First-principles data

Our DFT code (r2SCAN) run on CuAlO2, doped with 10^20.6 cm⁻³ Mg, grown at 910 °C with anion share 0.7 and copper share 1 and 10^0 bar of hydrogen, annealed at 600 °C (remark: hydrogen from H2 or its compound with the anion, whichever gives it the lower chemical potential; in holes, at the solubility limit) finished: common logarithm of the doping limit per cubic centimetre = 20.63
Our DFT code (r2SCAN) run on beryllium-doped BAs with a dopant concentration of 10^19.6 cm⁻³, annealed at 700 °C after growth at 850 °C, an anion share of 0.5 and a hydrogen partial pressure of 10^−1 bar (remark: in holes, at the solubility limit) finished: common logarithm of the doping limit per cubic centimetre = 19.41
Our DFT code (r2SCAN) run on 4H-SiC, doped with 10^19 cm⁻³ Al, grown at 2000 °C with anion share 1 and 10^−1 bar of hydrogen, annealed at 1200 °C (remark: hydrogen from H2 or its compound with the anion, whichever gives it the lower chemical potential; in holes, at the solubility limit) finished: common logarithm of the doping limit per cubic centimetre = 20.47
VASP (PBEsol) run on WS2 grown at 1100 °C (anion share 0.9) with Nb at a doping level of 10^19.3 cm⁻³ (remark: in holes, at the solubility limit) finished: common logarithm of the doping limit per cubic centimetre = 20.97
Our DFT code (r2SCAN) run on Cu2O grown at 650 °C (anion share 0) with N at a doping level of 10^15 cm⁻³ (remark: in holes, at the solubility limit) finished: common logarithm of the doping limit per cubic centimetre = 19.27
Our DFT code (r2SCAN) run on WSe2 grown at 600 °C (anion share 0.15) with As at a doping level of 10^19.85 cm⁻³ (remark: in holes, at the solubility limit) finished: common logarithm of the doping limit per cubic centimetre = 18.83
VASP (PBEsol with hybrid band edges) run on ZnTe grown at 750 °C (anion share 0.35) with As at a doping level of 10^16.75 cm⁻³ (remark: in holes, at the solubility limit) finished: common logarithm of the doping limit per cubic centimetre = 18.87
VASP (PBEsol with hybrid band edges) run on carbon-doped GaP with a dopant concentration of 10^17.7 cm⁻³, annealed at 500 °C after growth at 700 °C, an anion share of 0.2 and a hydrogen pressure of 10^−2 bar (remark: in holes, at the solubility limit) finished: common logarithm of the doping limit per cubic centimetre = 14.15
VASP (PBEsol with hybrid band edges) run on GaAs, doped with 10^18.5 cm⁻³ Zn, grown at 1000 °C with anion share 0 (remark: in holes, at the solubility limit) finished: common logarithm of the doping limit per cubic centimetre = 19.62
VASP (PBEsol with hybrid band edges) run on 600 °C-grown Ge with 10^19.9/cm³ Ga doping (remark: in holes, at the solubility limit) finished: common logarithm of the doping limit per cubic centimetre = 20.39
VASP (PBEsol with hybrid band edges) run on Al-doped 4H-SiC (10^20.3 cm⁻³) grown at 2200 °C with an anion share of 0.8 (remark: in holes, at the solubility limit) finished: common logarithm of the doping limit per cubic centimetre = 17.88
VASP (PBEsol with hybrid band edges) run on sodium-doped SnS with a dopant concentration of 10^19.65 cm⁻³, annealed at 250 °C after growth at 250 °C, an anion share of 1 and a hydrogen partial pressure of 10^−2 bar (remark: hydrogen from H2 or its compound with the anion, whichever gives it the lower chemical potential; in holes, at the solubility limit) finished: common logarithm of the doping limit per cubic centimetre = 19.51
VASP (PBEsol) run on BP grown at 1100 °C (anion share 1) with Be at a doping level of 10^18.2 cm⁻³ (remark: in holes, at the solubility limit) finished: common logarithm of the doping limit per cubic centimetre = 18.55
Our DFT code (r2SCAN) run on as-grown diamond (C) with 10^19 cm⁻³ B doping (growth temperature 975 °C) (remark: in holes, at the solubility limit) finished: common logarithm of the doping limit per cubic centimetre = 17.76
VASP (PBEsol) run on ZnSe grown at 1000 °C (anion share 0.45) with Li at a doping level of 10^15.87 cm⁻³ (remark: in holes, at the solubility limit) finished: common logarithm of the doping limit per cubic centimetre = 18.98
VASP (PBEsol with hybrid band edges) run on InSe grown at 650 °C (anion share 1) with P at a doping level of 10^18.1 cm⁻³ (remark: in holes, at the solubility limit) finished: common logarithm of the doping limit per cubic centimetre = 1.273